DFT results

monoclinic Co3NiPtCu in C2; r²SCAN; total magnetic moment per atom: 1.15 μB/atom
hexagonal GdCo2Be3 in P6/mmm; r²SCAN; average volume per atom: 12.3 Å3/atom
LuAuO2 in R-3m; HSE; computed electronic band gap: 3.51 eV
SrS2O6 in P21/c; HSE; computed minimum vertical gap between the valence and conduction bands: 7.44 eV
monoclinic MgMnCl4 in P2/m, double counting: following, kelvin: 600; PBEsol+DMFT at 600 K; share of the density of states projected onto magnetic ions at the poorer gap edge in dynamical mean-field theory (0 if there is no gap or a wide band sets it): 48 %; site-averaged persistent magnetic moment μ_Mn in DMFT: 4.9 μ_B
Cu4TiSe4 in P-42m; GGA-PBE; ρ_calc: 5.41 g/cm³; signed distance to the hull of all other phases (positive above): 7 meV atom⁻¹; cohesive energy of the solid: 3.80 eV per atom
triclinic Y4Zr3O12 in P1; r²SCAN; average volume per atom: 13.2 Å3/atom
hexagonal LaIr3B2 in P6/mmm; r²SCAN; ρ_calc: 14.70 g/cm³; cohesive energy of the solid: 6.99 eV per atom; DOS at EF: 0.31 per eV per atom
Li3MnSnP3 in Pmmn; r²SCAN; total magnetic moment per atom: 0.00 μB/atom
monoclinic CsCoCl4 in C2/c; r2SCAN+rVV10; E_f: -1.36 eV per atom
SnO2 in Imm2; r²SCAN; E_f: -1.73 eV per atom [observed: SnO2 (tetragonal, P42/mnm): formation enthalpy = -577.63 kJ/mol (298 K)]
cubic Dy2PdHg in Fm-3m; GGA-PBE; E_f: -0.66 eV per atom
trigonal AgScTe2 in P3m1; HSE; computed minimum vertical gap between the valence and conduction bands: 1.80 eV
tetragonal B2C in P4/mbm; HSE; average volume per atom: 10.1 Å3/atom
ZnGeI4 in Pm; r2SCAN+D4; E_f: -0.46 eV per atom
tetragonal Na2Li3B5O10 in I-4; r²SCAN; E_f: -2.44 eV per atom
orthorhombic Co2FeBO6 in Pnma; r2SCAN+U; highest magnetic moment on any atom: 3.86 μ_B; saturation magnetization: 0.00 T; min(E_non-FM) − EFM: -36 meV per magnetic atom
tetragonal Sr3FeO4Cl in P4/nmm; r²SCAN; highest magnetic moment on any atom: 3.61 μ_B; saturation magnetization: 0.00 T; min(E_non-FM) − EFM: -275 meV per magnetic atom
Lu2CCl2 in R-3m, start: r²SCAN; G0W0 from r2SCAN; minimum direct G0W0 band gap (r2SCAN starting point): 2.03 eV; energy difference between the lowest direct and fundamental quasiparticle gaps (G₀W₀, r²SCAN starting point): 0.10 eV
orthorhombic CsCrO2 in Pna21; r2SCAN+U+rVV10; ρ_calc: 4.95 g/cm³; signed distance to the hull of all other phases (positive above): 175 meV atom⁻¹
monoclinic HfFe6Al6 in C2/m; r²SCAN; total magnetic moment per atom: 0.97 μB/atom
hexagonal Cs2CaYI6 in P-6m2; r²SCAN; E_f: -1.72 eV per atom
monoclinic Ni2TeSe3 in P21, NM calculation; r²SCAN; E_f: -0.21 eV per atom
TmAu4 in I4/m; GGA-PBE; average volume per atom: 19.1 Å3/atom
orthorhombic ScPuS3 in Pnma; r2SCAN+rVV10; highest magnetic moment on any atom: 4.71 μ_B; saturation magnetization: 0.54 T; min(E_non-FM) − EFM: 7 meV per magnetic atom
Tl2ZnSiSe4 in I-42m; HSEsol; computed electronic band gap: 0.85 eV
monoclinic BeHF in C2/m; r2SCAN+rVV10; total magnetic moment per atom: 0.00 μB/atom
orthorhombic Rb2NiAs2 in Cmcm; r²SCAN; E_f: -0.52 eV per atom
tetragonal NiPd2Hg in P4/mmm; r²SCAN; E_f: -0.07 eV per atom
cubic RbBaLaWO6 in F-43m; HSE; computed electronic band gap: 3.94 eV
Sr3CaMnO5 in C2/m; r2SCAN+U (remark: the magnetic order is undecided); highest magnetic moment on any atom: 4.38 μ_B; saturation magnetization: 0.00 T; min(E_non-FM) − EFM: 0.0 meV per magnetic atom
Ti6O11(OH)2 in C2/m; r2SCAN+rVV10; E_f: -3.00 eV per atom